HSE06 gives alumina (Al$_2$O$_3$) (P6$_3$/mmc) (at 12 GPa) a computed smallest valence-to-conduction band gap at the same k-point of 6.651 eV. Measurements on Al2O3 (sapphire, R-3c) at ambient pressure find a band gap of 9.0 eV (300 K).